Simulation summary

An O atom (bonded to 2 In and 1 Ga; 2.72 Å from the defect) at an O vacancy (charge 0; the missing O was bonded to 1 Ga and 2 Zn; nearest metals Ga at 1.4 Å, Zn at 1.8 Å, Zn at 1.9 Å, Ga at 2.9 Å and Ga at 3.0 Å) in a-InGaZnO4 (cooling rate 3 K/ps) was studied in HSE06 on r²SCAN geometries (remark: such values missed their lab check; a learned potential made the glass), where its quadrupole coupling C_Q of ¹⁷O equals 4.50 MHz.